Simulation summary

compound, symmetry, case, functional, remark, result, measured
Sr2CoTaO6, Cm, -, HSE, -, calculated least direct gap 2.96 eV; calculated band gap with spin-orbit coupling 2.96 eV, -
CuInZrS₃, "Cmcm, no. 63", -, r2SCANh, -, energy of formation -1.15 eV/atom, -
Zr2GaSi2Sb, Cmcm, -, r²SCAN, -, shear modulus 81 GPa; Young's modulus 197 GPa, -
AlNbCl₈, "P4₁, no. 76", -, r2SCAN+rVV10, -, density 2.27 g/cm³; energy above competing phases 33 meV/atom; cohesive energy 3.76 eV/atom, -
scheelite-type AgIO₄, -, -, r²SCAN, -, density 5.82 g/cm³; energy above competing phases 137 meV/atom; cohesive energy 2.71 eV/atom, density 5.57 g/cm³
K12Hg2BiTe5, R-3m, -, HSE, -, calculated band gap 1.29 eV, -
Cu8P2S5, Pmn21, -, r²SCAN, -, net moment 0.00 μB/atom, -
Cu₄Ge, "I4/m, no. 87", -, r²SCAN, -, bulk modulus 148 GPa, -
CaGa₄(OH)₂S₄, "P-3m1, no. 164", -, HSE06+D3, -, net moment 0.00 μB/atom, -
Ba₂EuReO₆, "Fm-3m, no. 225", -, r²SCAN, -, volume 15.4 Å³/atom, -
β-Be₃N₂, -, -, r²SCAN, -, shear modulus 189 GPa; Young's modulus 443 GPa, -
Li₂₄Hf₁₂AsN₂₃, "P31m, no. 157", -, r²SCAN, -, volume 10.2 Å³/atom, -
ordered LaGe₀.₅Si₁.₅, "Imm2, no. 44", (001) face, RPBE, -, adsorption energy of N by RPBE -0.45 eV, -
NaHf₂N₃, "P-3m1, no. 164", -, GGA-PBEsol, -, energy of formation -1.53 eV/atom, -
MgCdZn2Se4, I-4, -, "the study of doping limits (r2SCAN, against HSE06's band edges)", -, p-type doping limit above the valence-band top -0.10 eV; n-type doping limit below the conduction-band bottom -0.29 eV; higher doping limit -0.10 eV, -
ZnBe3Te4, Pmn21, -, HSE, -, calculated least direct gap 2.80 eV; calculated band gap with spin-orbit coupling 2.29 eV, -
Cs(H₂S)₂(SeH), "Pmc2₁, no. 26", -, HSE, -, calculated band gap 4.07 eV, -
FeNiSb₆, "Pn-3, no. 201", -, r2SCANh, -, net moment 0.00 μB/atom, -
Li₂GdSiN₃, "C2/m, no. 12", (11-1) face, r2SCAN+rVV10, -, ionization energy 2.22 eV, -
La7BiO12, Pa-3, -, HSE, -, calculated band gap 4.05 eV, -
Ti6Hg2O3, P-3m1, -, r²SCAN, -, energy of formation -1.54 eV/atom, -
Nb₃Mo₂Si₃C, "P6₃/mcm, no. 193", -, r²SCAN, -, volume 14.0 Å³/atom, -
Zr3Ni6Si2, Im-3m, -, r²SCAN, the magnetic order is undecided, largest atomic moment 0.14 μB; magnetisation 0.07 T; size of the spin polarisation at Fermi level 35 %; lead of parallel spins over the best other order 2 meV per magnetic atom, -
Co₂SiB₂, "Cmmm, no. 65", -, r²SCAN, -, volume 8.4 Å³/atom, -